crystal	space group	system	functional	remark	result
Ca3Al2Si2	Immm	r2SCAN structure, axes a < b < c	HSE06 + Boltzmann transport with a constant mean free path	the same calculation in r2SCAN missed its lab check; so anisotropic that a polycrystal's value can lie far from the mean	apparent charge-carrier density from the modulus of the mean Hall constant at 295 K 2.88 ×10²² cm⁻³; Hall mobility per nanometre of carrier mean free path (T = 295 K) 0.580 cm²/(V s)
cubic LiRhAl2	#225	at the r2SCAN equilibrium geometry	PBEsol + Boltzmann transport with a constant mean free path	the same calculation in r2SCAN missed its lab check	apparent charge-carrier density from the modulus of the mean Hall constant at 295 K 10.8 ×10²² cm⁻³; Hall mobility per nanometre of carrier mean free path (T = 295 K) 0.690 cm²/(V s)
La2Rh2In	P4/mbm	r2SCAN structure	r2SCAN + Boltzmann transport with a constant mean free path	this method missed its lab check	apparent charge-carrier density from the modulus of the mean Hall constant at 295 K 1.57 ×10²² cm⁻³; Hall mobility per nanometre of carrier mean free path (T = 295 K) 1.66 cm²/(V s)
Td-niobium iridium tetratelluride	#31	crystal structure from r²SCAN, cell edges a, b, c in order of increasing length	LAK + Boltzmann transport with a constant mean free path	the same calculation in r2SCAN missed its lab check; without dispersion, so weakly bound layers or chains may lie too far apart; its Fermi surface is small, so slight doping could change this greatly; so anisotropic that a polycrystal's value can lie far from the mean	apparent charge-carrier density from the modulus of the mean Hall constant at 295 K 0.0909 ×10²² cm⁻³; Hall mobility per nanometre of carrier mean free path (T = 295 K) 3.40 cm²/(V s)
tetragonal Pt5TlSi	#123	at the r2SCAN equilibrium geometry	LAK + Boltzmann transport with a constant mean free path	the same calculation in r2SCAN missed its lab check	apparent charge-carrier density from the modulus of the mean Hall constant at 295 K 1.27 ×10²² cm⁻³; Hall mobility per nanometre of carrier mean free path (T = 295 K) 3.42 cm²/(V s)
hexagonal Zr5ZnSn3	#193	at the r2SCAN equilibrium geometry	PBEsol + Boltzmann transport with a constant mean free path	the same calculation in r2SCAN missed its lab check; so anisotropic that a polycrystal's value can lie far from the mean	apparent charge-carrier density from the modulus of the mean Hall constant at 295 K 2.42 ×10²² cm⁻³; Hall mobility per nanometre of carrier mean free path (T = 295 K) 1.21 cm²/(V s)
V2C	Pbcn	r2SCAN structure, axes a < c < b	PBEsol + Boltzmann transport with a constant mean free path	the same calculation in r2SCAN missed its lab check	apparent charge-carrier density from the modulus of the mean Hall constant at 295 K 1.30 ×10²² cm⁻³; Hall mobility per nanometre of carrier mean free path (T = 295 K) 2.61 cm²/(V s)
ScSn2	I41/amd	r2SCAN structure	PBEsol + Boltzmann transport with a constant mean free path	the same calculation in r2SCAN missed its lab check; so anisotropic that a polycrystal's value can lie far from the mean	apparent charge-carrier density from the modulus of the mean Hall constant at 295 K 3.68 ×10²² cm⁻³; Hall mobility per nanometre of carrier mean free path (T = 295 K) 1.02 cm²/(V s)
orthorhombic ZrCuSn	#62	at the r2SCAN equilibrium geometry, lattice constants ordered b < a < c	LAK + Boltzmann transport with a constant mean free path	the same calculation in r2SCAN missed its lab check; so anisotropic that a polycrystal's value can lie far from the mean	apparent charge-carrier density from the modulus of the mean Hall constant at 295 K 1.10 ×10²² cm⁻³; Hall mobility per nanometre of carrier mean free path (T = 295 K) 2.63 cm²/(V s)
orthorhombic K2SnBi	#57	relaxed using the r2SCAN functional, c the shortest axis and b the longest	r2SCAN+SOC + Boltzmann transport with a constant mean free path	the same calculation in r2SCAN missed its lab check; without dispersion, so weakly bound layers or chains may lie too far apart; so anisotropic that a polycrystal's value can lie far from the mean	apparent charge-carrier density from the modulus of the mean Hall constant at 295 K 0.0318 ×10²² cm⁻³
hexagonal ZrPtAl	#189	at the r2SCAN equilibrium geometry	LAK + Boltzmann transport with a constant mean free path	the same calculation in r2SCAN missed its lab check; so anisotropic that a polycrystal's value can lie far from the mean	apparent charge-carrier density from the modulus of the mean Hall constant at 295 K 0.936 ×10²² cm⁻³; Hall mobility per nanometre of carrier mean free path (T = 295 K) 3.87 cm²/(V s)
tetragonal Hf2Au	#139	at the r2SCAN equilibrium geometry	LAK + Boltzmann transport with a constant mean free path	the same calculation in r2SCAN missed its lab check	apparent charge-carrier density from the modulus of the mean Hall constant at 295 K 0.966 ×10²² cm⁻³; Hall mobility per nanometre of carrier mean free path (T = 295 K) 2.86 cm²/(V s)
cubic ZrNi4Zn	#216	at the r2SCAN equilibrium geometry	LAK + Boltzmann transport with a constant mean free path	the same calculation in r2SCAN missed its lab check	apparent charge-carrier density from the modulus of the mean Hall constant at 295 K 2.39 ×10²² cm⁻³; Hall mobility per nanometre of carrier mean free path (T = 295 K) 1.69 cm²/(V s)
cubic Au2HfAl	#225	at the r2SCAN equilibrium geometry	PBEsol + Boltzmann transport with a constant mean free path	the same calculation in r2SCAN missed its lab check; the lattice has imaginary phonons at 295 K in one or more functionals	apparent charge-carrier density from the modulus of the mean Hall constant at 295 K 1.77 ×10²² cm⁻³; Hall mobility per nanometre of carrier mean free path (T = 295 K) 2.62 cm²/(V s)
tetragonal CsCu4S3	#123	at the r2SCAN equilibrium geometry	HSE06 + Boltzmann transport with a constant mean free path	the same calculation in r2SCAN missed its lab check; so anisotropic that a polycrystal's value can lie far from the mean; numerically unsure, as it hardly conducts in one direction	apparent charge-carrier density from the modulus of the mean Hall constant at 295 K 1.18 ×10²² cm⁻³
LaPt4Ge12	Im-3	r2SCAN structure	LAK + Boltzmann transport with a constant mean free path	the same calculation in r2SCAN missed its lab check	apparent charge-carrier density from the modulus of the mean Hall constant at 295 K 2.13 ×10²² cm⁻³; Hall mobility per nanometre of carrier mean free path (T = 295 K) 1.70 cm²/(V s)